Within r²SCAN, a (0001)-oriented surface of Fe3GaGe2 (#191) is found to have a work function of 5.1 eV.

Within r²SCAN, the (001) surface of Mg2Cu (Fddd) is found to have a work function of 3.6 eV.

Within r²SCAN, a (10-12)-oriented surface of Tm5MgIn3 (#193) is found to have a work function of 3.6 eV.

A (001)-oriented surface of Ti4O5 (#87) was studied in r²SCAN, where its work function equals 2.0 eV.

Within r²SCAN, a (301)-oriented surface of CoIr8 (#139) is found to have a work function of 5.5 eV.

Within r²SCAN, a (112)-oriented surface of MoCoB2 (#62) (spin-restricted) is found to have a work function of 5.1 eV.

Within r²SCAN, a (010)-oriented surface of Nb3Mo2Ru (#65) is found to have a work function of 4.3 eV.

A (013)-oriented surface of MnNiSi (#62) was studied in r²SCAN, where its work function equals 4.6 eV.

A (001)-oriented surface of MgPd2 (#62) was studied in r²SCAN, where its work function equals 4.1 eV.

The (310) surface of Ta5Ge3 (I4/mcm) was studied in r²SCAN, where its work function equals 4.5 eV.

A (10-10)-oriented surface of Zr5Pb3B (#193) was studied in r²SCAN, where its work function equals 4.2 eV.

A (221)-oriented surface of B2 ScRh was studied in r²SCAN, where its work function equals 3.4 eV.

Within r²SCAN, a (170)-oriented surface of TbMgNi (#63) (spin-restricted) is found to have a work function of 3.3 eV.

Within r²SCAN, a (100)-oriented surface of PdSb2 (#205) is found to have a work function of 4.6 eV.

A (111)-oriented surface of Zr3As (#86) was studied in r²SCAN, where its work function equals 3.7 eV.

Within r²SCAN, a (100)-oriented surface of perovskite CaRuO3 is found to have a work function of 4.5 eV.

Within r²SCAN, a (100)-oriented surface of BiInS2 (#11) is found to have a work function of 4.7 eV.

A (015)-oriented surface of NbCo2B4 (#71) (spin-restricted) was studied in r²SCAN, where its work function equals 4.7 eV.

A (10-12)-oriented surface of SmAuPb (#194) was studied in r²SCAN, where its work function equals 3.8 eV.

Within r²SCAN, the (10-14) surface of LaGd2Ni9 (R-3m) is found to have a work function of 3.2 eV.

Within r²SCAN, a (3-2-12)-oriented surface of Ca4Mg3 (#148) is found to have a work function of 3.2 eV.

A (21-30)-oriented surface of KMo3Te3 (#176) was studied in r2SCAN+rVV10, where its work function equals 3.6 eV.

Within r²SCAN, the (110) surface of CaPdCu (Imma) is found to have a work function of 3.1 eV.

Within r²SCAN, a (100)-oriented surface of zinc-blende GaBi is found to have a work function of 4.3 eV.

A (2-1-12)-oriented surface of Nb10Ge7 (#162) was studied in r²SCAN, where its work function equals 4.2 eV.

A (10-10)-oriented surface of RuIr2Si2 (#164) was studied in r²SCAN, where its work function equals 4.5 eV.

A (201)-oriented surface of Nb3GaSi (#65) was studied in r²SCAN, where its work function equals 4.4 eV.

The (102) surface of DyTaN2 (Pnma) was studied in r²SCAN, where its work function equals 2.5 eV.

Within r²SCAN, a (132)-oriented surface of ScTi4N6 (#63) is found to have a work function of 2.7 eV.

Within r²SCAN, a (112)-oriented surface of Ag4In3 (#139) is found to have a work function of 4.3 eV.

A (42-1)-oriented surface of Ag3BiSe4 (#12) was studied in r2SCAN+rVV10, where its work function equals 5.0 eV.

Within r²SCAN, a (010)-oriented surface of Y2NiAlGe5 (#38) (spin-restricted) is found to have a work function of 4.2 eV.